compound; theory; remark; result
orthorhombic calcium zirconate (100) on a bcc molybdenum (110) substrate; r2SCAN+rVV10; this method missed its lab check; normal component of the film's electronic dielectric tensor 4.32
amorphous Er2Hf2O7 on GaN; r²SCAN; a learned potential made the glass; "dielectric film density 8.828 g/cm³; optical permittivity of the dielectric 3.877"